Calculated properties

Formula	System	Method	Remark	Electromechanical coupling kt² [%]
Mn-doped wurtzite ZnO with Mn on 4.17% of cation sites	zero stress, one Zn<sub>46</sub>Mn<sub>2</sub>O<sub>48</sub> special quasirandom structure (SQS)	DFT-r2SCAN	not checked against measurements; the gap is narrow, which makes responses unsure	7.7
wurtzite-type GaN with magnesium substituted on 12.5% and tungsten on 4.17% of the cation sites	zero stress, one Ga<sub>40</sub>Mg<sub>6</sub>W<sub>2</sub>N<sub>48</sub> special quasirandom structure (SQS)	DFT-r2SCAN	not checked against measurements	2.2
wurtzite-type GaN with beryllium substituted on 4.17% and hafnium on 4.17% of the cation sites	zero stress, one Ga<sub>44</sub>Be<sub>2</sub>Hf<sub>2</sub>N<sub>48</sub> special quasirandom structure (SQS)	DFT-r2SCAN	not checked against measurements	1.6
Cd-doped wurtzite ZnO with Cd on 8.33% of cation sites	(0001) film, +2% biaxial strain, one Zn<sub>44</sub>Cd<sub>4</sub>O<sub>48</sub> SQS	DFT (LDA)	not checked against measurements	13.1